Calculations on Bi2CdSr2 (Cmc2_1, no. 36) (fixed Sr2CdSb2 cell) with DD-r2SCANH+SOC yield a theoretical bandgap of 0.26 eV.